Calculated properties

Q: What does transition-state theory on optB88-vdW//r2SCAN+rVV10 give for the reaction O-H* + Hf(NMe2)4 → O-Hf(NMe2)3* + HNMe2 (Hf(NMe2)4 = tetrakis(dimethylamido)hafnium) at a full inhibitor layer of FC6H4NH2 (bound by FC6H4NH2 + OH* → C6H5NF* + H2O; 3.3 per nm²) on amorphous HfO₂ surface bearing 6.7 OH groups per nm² (1.19 nm² slab cell, gas phase at 10 Pa) (remark: not checked against measurements; a surface atom is drawn up, over an unknown barrier; from a constrained structure, not a true saddle; one patch of a glass that a learned potential made; the inhibitors move aside, over an unknown barrier; with estimated vibrations)?
A: The log10(r_net / s⁻¹) per site at 150 °C, competing reactions neglected is -7.3, the log10(r_net / s⁻¹) per site at 250 °C, competing reactions neglected is -6.9 and the log10(r_net / s⁻¹) per site at 350 °C, competing reactions neglected is -6.7.

Q: What does transition-state theory on optB88-vdW//r2SCAN+rVV10 give for the reaction C7H5O* + H2 → benzaldehyde + H* at a full inhibitor layer of benzaldehyde (bound by benzaldehyde → C7H5O* + ½ H2; 2.5 per nm²) on clean ruthenium (0001) surface (1.57 nm² slab cell, gas phase at 10 Pa) (remark: r2SCAN+rVV10 missed its lab check on layers' densities and losses; includes a rearrangement of the surface; the loss may only thin the layer)?
A: The log10(r_net / s⁻¹) per site at 150 °C, competing reactions neglected is -14.9, the log10(r_net / s⁻¹) per site at 250 °C, competing reactions neglected is -10.3, the log10(r_net / s⁻¹) per site at 350 °C, competing reactions neglected is -7.2 and the log10(r_net / s⁻¹) per site at 450 °C, competing reactions neglected is -5.0.

Q: What does transition-state theory on rev-vdW-DF2//r2SCAN+rVV10 give for the reaction HfCp(NMe2)3 → Hf(C5H5)(NMe2)2* + NMe2* (HfCp(NMe2)3 = (cyclopentadienyl)tris(dimethylamido)hafnium) at a full inhibitor layer of butanethiol (bound by BuSH → C4H9S* + ½ H2; 6.1 per nm²) on clean tungsten (110) surface (1.48 nm² slab cell, gas phase at 10 Pa) (remark: not checked against measurements; from a constrained structure, not a true saddle; the final products' energy is unknown; with estimated vibrations)?
A: The log10(r_net / s⁻¹) per site at 150 °C, competing reactions neglected is -117.3, the log10(r_net / s⁻¹) per site at 250 °C, competing reactions neglected is -96.2 and the log10(r_net / s⁻¹) per site at 350 °C, competing reactions neglected is -81.9.

Q: What does transition-state theory on rev-vdW-DF2//r2SCAN+rVV10 give for the reaction Si(OH)(OtBu)3 → C12H27O4Si* + H* (by O-H scission; Si(OH)(OtBu)3 = tris(tert-butoxy)(hydroxy)silane) at a full inhibitor layer of (dimethylamino)trimethylsilane (bound by SiMe3(NMe2) + H* → SiC3H9* + C2H7N; 2.8 per nm²), less one molecule per cell, on amorphous SiO₂ surface bearing 4.1 OH groups per nm² (1.45 nm² slab cell, gas phase at 10 Pa) (remark: not checked against measurements; one patch of a glass that a learned potential made; the slab has a lower form; with estimated vibrations)?
A: The log10(r_net / s⁻¹) per site at 150 °C, competing reactions neglected is -14.9, the log10(r_net / s⁻¹) per site at 250 °C, competing reactions neglected is -12.8 and the log10(r_net / s⁻¹) per site at 350 °C, competing reactions neglected is -12.0.

Task: estimate the transition-state theory on optB88-vdW//r2SCAN+rVV10 result for the reaction Ru(EtCp)(NC4H4) → Ru(EtCp)* + NC4H4* (Ru(EtCp)(NC4H4) = (ethylcyclopentadienyl)(pyrrolyl)ruthenium) on bare TiN(100) surface (1.16 nm² slab cell, gas phase at 10 Pa) (remark: r2SCAN+rVV10 missed its lab check on sticking probabilities; a higher saddle may lie on the way; a lower, reacted state exists; an approximate top, which may be no true saddle; with estimated vibrations).
Answer: log10(r_net / s⁻¹) per site at 150 °C, competing reactions neglected 0.6, log10(r_net / s⁻¹) per site at 250 °C, competing reactions neglected 2.9, log10(r_net / s⁻¹) per site at 350 °C, competing reactions neglected 3.2 and log10(r_net / s⁻¹) per site at 450 °C, competing reactions neglected 2.6